Computed values

| formula | system | method | remark | quadrupole interaction constant C_Q of the ⁷¹Ga nucleus [MHz] | EFG asymmetry parameter η |
|---|---|---|---|---|---|
| InGaZnO4 quenched into the amorphous state at 3 K ps⁻¹ | Ga atom (bonded to 4 O at 1.83 to 1.87 Å), quenched structure 2, no defects | r2SCAN | such values missed their lab check; a learned potential made the glass | 9.8 | 0.65 |